We ran r2SCAN+rVV10 on a single adatom of Zn on a one-layer-thick MoSe₂ sheet (adsorbed without reacting with the surface) (remark: this method missed its lab check) and found that its energy released on adsorbing a free atom from vacuum (positive if exothermic) is 0.20 eV. We ran RPBE on an isolated Sb adatom on Ir(111) (adsorbed without reacting with the surface) (remark: the same calculation in r2SCAN+rVV10 missed its lab check) and found that its energy released on adsorbing a free atom from vacuum (positive if exothermic) is 3.98 eV. We ran r2SCAN+rVV10 on a single Ta atom adsorbed on Mo(110) precovered with a (2×1) half monolayer of O in threefold hollows (adsorbate–surface reactions permitted) (remark: this method missed its lab check; it reacts with the surface, and a lower structure may well be missing) and found that its energy released on adsorbing a free atom from vacuum (positive if exothermic) is 6.89 eV. We ran RPBE on an isolated Nb adatom on Ta(110) (adsorbed without reacting with the surface) (remark: the same calculation in r2SCAN+rVV10 missed its lab check) and found that its energy released on adsorbing a free atom from vacuum (positive if exothermic) is 5.45 eV.